Ga5BN6 (space group No. 189)
functional: r2SCAN+rVV10
remark: doubtful: the cell and its end members may not have kept one structure
mixing enthalpy with respect to P-6m2 BN and P-6m2 GaN: 124.4 meV per atom